Task: estimate the r2SCAN+SOC result for Sn₄CdSe₅ in I4/mmm, #139.
Answer: DOS near EF (about ±0.2 eV) 0.034 states/eV per atom

Q: What does r2SCAN+rVV10 give for Co₂MoTi₃Si₃ in Amm2, #38?
A: The DOS near EF (about ±0.2 eV) is 0.538 states/eV per atom.

Q: What does r2SCAN+rVV10 give for the Cu₅Rh(110) surface in P4/mmm, #123 (7.3-Å-thick slab) (remark: doubtful)?
A: The DOS near EF (about ±0.2 eV) is 0.794 states/eV per atom.

Q: What does DFT (r2SCAN) give for Zn₂Au₃Ti in P4/mmm, #123?
A: The DOS near EF (about ±0.2 eV) is 0.430 states/eV per atom, the spin polarization around the Fermi energy is 9.23 % and the maximum local spin moment is 0.858 Bohr magnetons.